{"formula": "adsorbate-free hexagonal La2O3(0001) surface", "case": "ligand transfer O* + SOCl2 → O-SOCl* + Cl*, which hands Cl to a top La atom (originally bonded to 6 O), 1.20 nm² cell", "xc": "r2SCAN+rVV10", "Cl-La separation at the saddle point (bond formed in the reaction) [Å]": 3.64, "S-O separation at the saddle point (bond formed in the reaction) [Å]": 1.79, "interatomic S-Cl distance in the activated complex (bond cleaved by the reaction) [Å]": 2.31, "lower bound on the magnitude of the transition-state imaginary frequency [cm⁻¹]": 17}